Crystal	Symmetry	Theory	Result
chalcopyrite GaAs₀.₅P₀.₅	-	r2SCAN shifted to the HSE06 gap	ordinary index no at 589 nm (E ⊥ c) 3.56; nc(589 nm) 3.55
AcSbF₈	P2₁/m	r2SCAN shifted to the HSE06 gap	refractive index approximately perpendicular to (001) at a wavelength of 589 nm 1.46; refractive index at 589 nm for light polarized at 9° to a 1.47; refractive index nb at 589 nm 1.48